[rev-vdW-DF2] CHCHC* → CCHC* + H* on Rh(211) (remark: this method missed its lab check): activation energy from the adsorbed reactant = 0.97 eV